compound, space group, system, method, remark, result
Mn4P2U, P42/mnm, "(001) face, film 3.6 angstroms in thickness", DFT-PBEsol, doubtful, work function 4.50 eV
GeSi2, P43212, -, PET-OMAD-S (machine-learned potential), -, V/N 18.3 Å^3/atom
CuIn, I4/m, "neutral interstitial He, 24 atoms per supercell", DFT-r2SCAN, -, electronic DOS in a window of about ±0.4 eV centered on the Fermi energy 0.329 states/eV per atom
AsPd2Te, P-6m2, "(11-20) face, film 4.0 angstroms in thickness", MGGAC, doubtful, electronic DOS in a window of about ±0.2 eV centered on the Fermi energy 0.703 states/eV per atom
Cd2SnGeAs4, I-42m, "(100) surface, 5.9 Å film", DFT (LDA), doubtful: it includes the strain energy of another functional's geometry, surface energy per unit area 0.68 J m-2
BeH2, I-42d, "neutral O interstitial, 48-atom cell", DFT-HSE06, -, theoretical largest eigenvalue gap in the neighborhood of the Fermi level 5.991 eV; theoretical E_gap (HOMO-LUMO) 5.991 eV
Cu2HfS2Se, P-1, "Br substituting for Se, 1 in 4", r2SCAN+SOC, doubtful: it includes the strain energy of another functional's geometry, substitution energy 1.16 eV
Ta15W, Pm-3m, "Zr incorporated on the Ta sublattice (site 1 of 4), 1/30 substitution", DFT-PBEsol, -, substitution energy 0.38 eV
AuCu I, -, "(101) face, film 19.9 angstroms in thickness", DFT-HSE06, -, theoretical E_gap 0.00 eV
LuZnSn2, P4/nmm, "(100) surface, 8.5 Å film", DFT (LDA), -, electronic DOS in a window of about ±0.2 eV centered on the Fermi energy 0.537 states/eV per atom
MoReS3Se, P2/m, "ultrathin sheet, 4 monolayers", v2-sregTM, -, electronic DOS in a window of about ±0.2 eV centered on the Fermi energy 0.509 states/eV per atom
AgBiCl6Li2, R3, "neutral Cl vacancy (site 1 of 2), 30 atoms per supercell", DFT-r2SCAN, -, average outward relaxation of the first-neighbor shell around the defect 0.208 Å; maximum atomic displacement in the host lattice 0.578 Å